Simulation summary

| compound | symmetry | case | functional | remark | result |
|---|---|---|---|---|---|
| trigonal Sc2Ge2Te5 | P-3m1, No. 164 | -2% biaxial strain in the (0001) plane | DFT (LDA) | - | E_strain 6.778 meV atom⁻¹; direction-averaged in-plane stress σip (positive for tension) -2.061 GPa |
| monoclinic NiPt5Ge2Si2 | Cm, No. 8 | -1% biaxial strain in the (001) plane | DFT (LDA) | - | lattice constant a 11.81 Å; unit-cell edge length b 3.295 Å; lattice parameter c 7.425 Å; mass density 14.21 g/cc; mean distance to the closest neighbouring atom 2.431 Å; minimum first-shell distance around Ni 2.409 Å |
| rhombohedral Sc2SeTe2 | R3m, No. 160 | - | PBE+D3(BJ) | - | atomic volume 26.9 Å^3/atom |
| monoclinic AlGa7P6Sb2 | Pm, No. 6 | -2% biaxial strain in the (001) plane | DFT-PBEsol | - | longest Al–X distance (X = first-shell neighbor) 2.555 Å; lattice strain perpendicular to the (001) planes 1.522 % |
| tetragonal ZnHgTe2 | P-4m2, No. 115 | on the lattice of CdZnTe2 | DFT-PBE | - | lowest optical phonon frequency at Γ (imaginary shown as negative) 29.01 cm⁻¹ |
| hexagonal PbZr2O3 | P-6m2, No. 187 | at 9 GPa | DFT-r2SCAN | - | theoretical E_gap 0.00 eV |
| Ti3CN2 | I4/mmm | on the lattice of Hf3CN2 | DFT-PBEsol | - | electronic DOS in a window of about ±0.2 eV centered on the Fermi energy 0.443 states/eV per atom; free-carrier plasma energy averaged over all directions 5.151 eV; free-carrier plasma energy in the ab plane 5.805 eV; intraband plasma energy for polarisation parallel to the c axis 3.491 eV; direction-averaged ρλ 9.896 10⁻¹⁶ Ω m²; ρλ figure of merit for basal-plane transport 8.047 10⁻¹⁶ Ω m² |
| monoclinic Ge4SSe2Te | Cm, No. 8 | - | MACE-MPA-0 (machine-learned potential) | doubtful: it includes the strain energy of another functional's geometry | energy relative to the Pm ordering with 44% unlike pairs 2.012 meV atom⁻¹ |